First-principles data

compound & symmetry & method & volume [Å³ per atom] \\
\hline
Al₅NiRh₆ & Cmmm & PBEsol & 13.0 \\
In4La2PtLi & Pm & PBEsol & 23.4 \\